near-interface oxygen vacancy in a-La₂O₃/a-SiO₂, 6.1 Å into the amorphous La2O3 from interface 1, at a site bonded to 4 La, Fermi level at the VBM of amorphous La2O3, against O2 molecules by HSE06 (remark: one site in one model; includes a wider rearrangement of the stack; not checked against measurements) → formation energy (charge 0) 6.06 eV, formation energy (charge -1) 10.01 eV
amorphous In-Ga-O with In:Ga = 3:1, O atom (bonded to 2 In and 1 Ga; 3.19 Å from the defect) at an O vacancy holding two H (charge 0; as two H on metals; the missing O was bonded to 2 In and 2 Ga; nearest metals Ga at 1.8 Å, In at 2.3 Å, Ga at 2.5 Å, In at 2.6 Å and Ga at 3.5 Å) by LAK on r2SCAN geometries (remark: such values missed their lab check; a learned potential made the glass) → quadrupole coupling C_Q of ¹⁷O 6.00 MHz
amorphous SiO₂ surface model (OH coverage = 4.1 nm⁻²), band of the Hf-N stretch of N bonded to two C and Hf (mixed with the skeletal bend at N bonded to two C and Hf; N-C stretch of CH2 bonded to C and N; the lower in wavenumber of 2 such; 2 modes per cell) at the reacting site before the step O-H* + O-Hf(NEtMe)3* → (O)2Hf(NEtMe)2* + HNEtMe (earlier: Hf(NEtMe)4 binds at O-H and loses NEtMe as HNEtMe), 1.5 nm² cell by rev-vdW-DF2 (remark: not checked against measurements; one small patch, and a learned potential made the glass) → infrared intensity (per cell, field normal to the surface) 2.5 km/mol
initially clean W(110) surface with H at a coverage of 1.2 × 10¹⁴ cm⁻², recoil ejection of WH from the surface, kick along the outward normal to the group WH as a whole with ligands that it shared with its neighbours, which has 10 W-W and 2 H-W bonds to the surface and whose W lies 1.10 Å below the highest atom, 0.85 nm² cell at 0 K, one trajectory after a recoil of 10.74 eV, the departing fragment being the kicked atoms with any ligands that hung on them, less any that have broken away by r2SCAN molecular dynamics → force pulling the departing fragment back (at 16.19 fs) 3.42 eV/Å, force pulling the departing fragment back (at 33.79 fs) 3.56 eV/Å, force pulling the departing fragment back (at 51.39 fs) 3.46 eV/Å, force pulling the departing fragment back (at 73.39 fs) 3.51 eV/Å, force pulling the departing fragment back (at 99.39 fs) 2.01 eV/Å, force pulling the departing fragment back (at 131.92 fs) 1.25 eV/Å
clean Ge(100)-p(2×2) with buckled dimers, Sn atom (bonded to 4 N) of intact adsorbed Sn(NMe2)4, coverage 0.78 per nm² by r2SCAN on r2SCAN+rVV10 geometries (remark: at best metastable, as a reacted form is lower; less sure, as electrons probably drifted into a level that the hole pulls down) → Bader charge of Sn (with the core hole, counting its charge) 1.85 e, adsorbate's gain of Bader electrons with the core hole (which overstates the charge transfer) 0.81
ZnO, defect pair of O-site N and Zn-site Na, charge +2, spin 1, about C1 symmetry, nucleus: Na with 3 O at 2.13 to 2.21 Å and 1 N at 2.77 Å, part of the defect, 2.77 Å from the atom with the most spin by HSE06 (remark: the isotropic part lacks core polarization) → principal ²³Na hyperfine value (smallest in size) 1.94 MHz, principal ²³Na hyperfine value (middle in size) 2.41 MHz, principal ²³Na hyperfine value (largest in size) 6.05 MHz
c-In₂O₃, In-site Zn, on the In site with 6 O neighbours at a mean 2.19 Å, net spin 1 μB at charge 0 and 0 μB at charge -1, in a metastable form at charge 0 by DD-r2SCAN (remark: the same atoms are lower as another defect) → transition level above valence band (0/-1) 1.30 eV, transition level below conduction band (0/-1) 2.22 eV
decomposition of surface-bound CH₃CH(CH₃)OH to surface-bound CH₃CH(CH₃)O and H on Mo(110) with 1.7 coadsorbed C₆H₆ per nm², 1.75 nm² cell by r2SCAN+rVV10//rev-vdW-DF2 (remark: the same calculation in rev-vdW-DF2 missed its lab check on clean surfaces' barriers) → activation barrier from the adsorbed reactant 0.17 eV
HfZrO4 (Pc), interstitial N, net spin 1 μB at charge +4 and 0 μB at charge +3, in a metastable form at charge +3 by HISS (remark: one charge is never the lowest (negative U); an unsure charge correction; the host itself traps this carrier about as well; this method missed its lab check) → transition level above valence band (+4/+3) 1.14 eV, transition level below conduction band (+4/+3) 5.35 eV
TiTaN₂ (I4₁/amd, No. 141), Ti-site Zn, an ordered alloy by r2SCAN (remark: not checked against measurements) → solution energy (against bulk Zn and bulk Ti) 3.33 eV
bare monoclinic-phase HfO₂ (001) substrate, surface Hf atom (bonded to 6 O, and to Cl of the adsorbate; 1.2 Å below the adsorbate-free surface's top heavy atom) beside reacted SiCl4 (split into Cl3Si (on Hf and O) and Cl (on Hf)), coverage 0.95 per nm² by r2SCAN ΔSCF on r2SCAN+rVV10 geometries (remark: its lab check passed, but had no case like this; the surface is metastable, as it has a lower form; includes a rearrangement of the slab; its calibration, in a metal, may not carry over; other products may be lower; less sure for a transition metal in a compound) → core-level Hf 4f7/2 binding energy (from the vacuum level of the adsorbate-free surface, calibrated to one measured line) 22.53 eV
diamond (C), substitutional Bi, neutral, 1 unpaired electron by PBEsol (partly with r2SCAN force constants) + T-matrix and Boltzmann transport (remark: the same calculation in r2SCAN missed its lab check; leaves out scattering by the defect's spin or reorientation; rough, as it's largely extrapolated to long waves; from a small supercell, whose images affect the defect strongly) → lattice thermal conductivity at 300 K (1e21 defects/cm³) 66.8 W/(m K)